First-principles data

## C9H13Cl2N3O4PtS in P-1
r2SCAN+rVV10 results
electron density-of-states effective mass: 9.2 mₑ
conduction-band effective DOS at 300 K: 6.9e+20 cm⁻³
energy of the next conduction band above the lowest one: 0.07 eV
m_h*: 15 mₑ
hole density-of-states effective mass: 8.8 mₑ
N_V (300 K): 6.5e+20 cm⁻³

## Rb2YbMgSb2 in P-4m2
r2SCAN+rVV10 results
electron density-of-states effective mass: 0.36 mₑ
conduction-band effective DOS at 300 K: 5.4e+18 cm⁻³
energy of the next conduction band above the lowest one: 0.31 eV
ΔE(VB1–VB2): 0.00 eV

## potassium niobium fluoride KNbF6 in P42/mcm
r2SCAN results
electron density-of-states effective mass: 36 mₑ
conduction-band effective DOS at 300 K: 5.4e+21 cm⁻³
energy of the next conduction band above the lowest one: 0.00 eV
m_h*: 13 mₑ
hole density-of-states effective mass: 11 mₑ
N_V (300 K): 9.1e+20 cm⁻³

## AgMn(PO4)2 in C2/m
r2SCAN+U results
electron density-of-states effective mass: 1.4 mₑ
conduction-band effective DOS at 300 K: 4.3e+19 cm⁻³
separation between the lowest conduction band and the next one of the same spin: 1.21 eV
m_h*: 1.5 mₑ
hole density-of-states effective mass: 2.4 mₑ
N_V (300 K): 9.6e+19 cm⁻³

## Ba2MgF6 in P21/c
r2SCAN results
electron density-of-states effective mass: 0.53 mₑ
conduction-band effective DOS at 300 K: 9.8e+18 cm⁻³
energy of the next conduction band above the lowest one: 1.03 eV
m_h*: 15 mₑ
hole density-of-states effective mass: 25 mₑ
N_V (300 K): 3.1e+21 cm⁻³

## cesium lithium neptunium oxide Cs2LiNp3O12 in R-3m
r2SCAN results
electron density-of-states effective mass: 22 mₑ
conduction-band effective DOS at 300 K: 2.6e+21 cm⁻³
energy of the next conduction band above the lowest one: 0.00 eV
m_h*: 3.8 mₑ
hole density-of-states effective mass: 3.9 mₑ
N_V (300 K): 1.9e+20 cm⁻³

## francium protactinium oxide Fr5PaO5 in C2/m
r2SCAN+rVV10 results
electron density-of-states effective mass: 0.47 mₑ
conduction-band effective DOS at 300 K: 8.1e+18 cm⁻³
energy of the next conduction band above the lowest one: 1.91 eV
m_h*: 2.1 mₑ
hole density-of-states effective mass: 3.1 mₑ
N_V (300 K): 1.4e+20 cm⁻³

## copper scandium tin sulfide CuScSnS3 in Cmcm
r2SCAN results
electron density-of-states effective mass: 2.5 mₑ
conduction-band effective DOS at 300 K: 1e+20 cm⁻³
energy of the next conduction band above the lowest one: 0.32 eV
m_h*: 0.62 mₑ
hole density-of-states effective mass: 0.64 mₑ
N_V (300 K): 1.3e+19 cm⁻³

## Pb2(BO3)Br in P321
r2SCAN results
electron density-of-states effective mass: 2.0 mₑ
conduction-band effective DOS at 300 K: 6.9e+19 cm⁻³
energy of the next conduction band above the lowest one: 1.25 eV
m_h*: 1.3 mₑ
hole density-of-states effective mass: 4.2 mₑ
N_V (300 K): 2.1e+20 cm⁻³

## C12H15Cl2NO4 in P-1
r2SCAN+rVV10 results
electron density-of-states effective mass: 15 mₑ
conduction-band effective DOS at 300 K: 1.5e+21 cm⁻³
energy of the next conduction band above the lowest one: 0.08 eV
m_h*: 10 mₑ
hole density-of-states effective mass: 9.0 mₑ
N_V (300 K): 6.7e+20 cm⁻³

## bismuth scandium molybdenum oxide Bi3ScMo2O12 in C2/c
r2SCAN results
electron density-of-states effective mass: 6.3 mₑ
conduction-band effective DOS at 300 K: 4e+20 cm⁻³
energy of the next conduction band above the lowest one: 0.00 eV
m_h*: 2.3 mₑ
hole density-of-states effective mass: 3.5 mₑ
N_V (300 K): 1.7e+20 cm⁻³

## KZn4(PO4)3 in Pccn
r2SCAN results
electron density-of-states effective mass: 0.50 mₑ
conduction-band effective DOS at 300 K: 8.8e+18 cm⁻³
energy of the next conduction band above the lowest one: 0.65 eV
m_h*: 8.8 mₑ
hole density-of-states effective mass: 12 mₑ
N_V (300 K): 1e+21 cm⁻³

## francium manganese chloride Fr2MnCl6 in Fm-3m
r2SCAN+U+rVV10 results
electron density-of-states effective mass: 2.2 mₑ
conduction-band effective DOS at 300 K: 8.4e+19 cm⁻³
separation between the lowest conduction band and the next one of the same spin: 0.16 eV
m_h*: 3.4 mₑ
hole density-of-states effective mass: 11 mₑ
N_V (300 K): 8.6e+20 cm⁻³

## Sr3B2N4 in P212121
r2SCAN results
electron density-of-states effective mass: 0.47 mₑ
conduction-band effective DOS at 300 K: 8e+18 cm⁻³
energy of the next conduction band above the lowest one: 0.37 eV
m_h*: 8.5 mₑ
hole density-of-states effective mass: 13 mₑ
N_V (300 K): 1.2e+21 cm⁻³

## rubidium lithium iron selenide RbLiFeSe2 in I-4m2
r2SCAN results
electron density-of-states effective mass: 13 mₑ
conduction-band effective DOS at 300 K: 1.2e+21 cm⁻³
separation between the lowest conduction band and the next one of the same spin: 0.03 eV
m_h*: 8.9 mₑ
hole density-of-states effective mass: 9.3 mₑ
N_V (300 K): 7.1e+20 cm⁻³

## C16H16BClFeO3 in P-1
r2SCAN+rVV10 results
electron density-of-states effective mass: 16 mₑ
conduction-band effective DOS at 300 K: 1.6e+21 cm⁻³
energy of the next conduction band above the lowest one: 0.00 eV
m_h*: 30 mₑ
hole density-of-states effective mass: 16 mₑ
N_V (300 K): 1.6e+21 cm⁻³

## francium lithium gallium fluoride Fr2LiGa3F12 in R-3m
r2SCAN results
electron density-of-states effective mass: 0.50 mₑ
conduction-band effective DOS at 300 K: 8.9e+18 cm⁻³
energy of the next conduction band above the lowest one: 3.32 eV
m_h*: 11 mₑ
hole density-of-states effective mass: 21 mₑ
N_V (300 K): 2.4e+21 cm⁻³

## BaB2O4 in Imma
r2SCAN results
electron density-of-states effective mass: 1.5 mₑ
conduction-band effective DOS at 300 K: 4.4e+19 cm⁻³
energy of the next conduction band above the lowest one: 0.67 eV
m_h*: 2.2 mₑ
hole density-of-states effective mass: 3.2 mₑ
N_V (300 K): 1.5e+20 cm⁻³

## Rb4Br3Cl in Pm-3m
r2SCAN+rVV10 results
electron density-of-states effective mass: 0.39 mₑ
conduction-band effective DOS at 300 K: 6.1e+18 cm⁻³
energy of the next conduction band above the lowest one: 1.02 eV
m_h*: 3.2 mₑ
hole density-of-states effective mass: 7.2 mₑ
N_V (300 K): 4.8e+20 cm⁻³

## cerium tantalum vanadium oxide CeTaV2O6 in R3
r2SCAN+U results
electron density-of-states effective mass: 7.9 mₑ
conduction-band effective DOS at 300 K: 5.6e+20 cm⁻³
separation between the lowest conduction band and the next one of the same spin: 0.12 eV
energy separation to the opposite-spin conduction band minimum: 0.11 eV
hole density-of-states effective mass: 30 mₑ
N_V (300 K): 4.1e+21 cm⁻³

## potassium gadolinium copper fluoride KGdCu2F8 in I422
r2SCAN results
electron density-of-states effective mass: 28 mₑ
conduction-band effective DOS at 300 K: 3.8e+21 cm⁻³
separation between the lowest conduction band and the next one of the same spin: 0.00 eV
hole density-of-states effective mass: 24 mₑ
N_V (300 K): 3e+21 cm⁻³
energy offset ΔE to the next same-spin valence band: 0.00 eV

## Li2NiSiO4 in Pc
r2SCAN+U results
electron density-of-states effective mass: 20 mₑ
conduction-band effective DOS at 300 K: 2.3e+21 cm⁻³
separation between the lowest conduction band and the next one of the same spin: 0.00 eV
m_h*: 9.8 mₑ
hole density-of-states effective mass: 6.8 mₑ
N_V (300 K): 4.4e+20 cm⁻³

## Al3Pu(BO3)4 in C2
r2SCAN results
electron density-of-states effective mass: 13 mₑ
conduction-band effective DOS at 300 K: 1.2e+21 cm⁻³
separation between the lowest conduction band and the next one of the same spin: 0.01 eV
energy separation to the opposite-spin conduction band minimum: 1.64 eV
m_h*: 46 mₑ
hole density-of-states effective mass: 12 mₑ

## potassium silver molybdenum oxide K3AgMo2O8 in P-3m1
r2SCAN results
electron density-of-states effective mass: 14 mₑ
conduction-band effective DOS at 300 K: 1.3e+21 cm⁻³
energy of the next conduction band above the lowest one: 0.01 eV
m_h*: 24 mₑ
hole density-of-states effective mass: 19 mₑ
N_V (300 K): 2.1e+21 cm⁻³